crystal, space group, case, method, remark, result
α-Sc, -, +2.25% biaxial strain in the (10-10) plane, PBEsol, -, lowest optical phonon at the zone centre (negative if imaginary) 128.5 cm⁻¹
GeZn2Zr, P4/mmm, -, SevenNet-0 (machine-learned potential), -, elastic constant C44 27.83 GPa; Poisson's ratio (Hill average) 0.375; longitudinal speed of sound in a polycrystal 4.647 km/s; transverse speed of sound in a polycrystal 2.080 km/s; elastic Debye temperature 271.0 K
ordered W0.5Mo0.5Te2, P-6m2, -, PBE+D3(BJ), without LO-TO splitting, top optical phonon 288 cm⁻¹
RuNiGe4, R-3m, -, MACE-MPA-0 (machine-learned potential), -, lowest optical phonon at the zone centre (negative if imaginary) 54.53 cm⁻¹
Pb6SSe2Te3, C2, +1.6% biaxial strain in the (100) plane, SevenNet-l3i5 (machine-learned potential), -, volume 32.7 Å³ per atom
ordered ZnSi0.5Ge0.5N2, Pc, -1% biaxial strain in the (001) plane, PBEsol, -, volume 10.7 Å³ per atom
K2O17Ti6V2, C2/m, -, r2SCAN, -, net moment 0.07 μB per atom
BiBrSn, P3m1, -, r²SCAN+D3(BJ), -, volume 33.9 Å³ per atom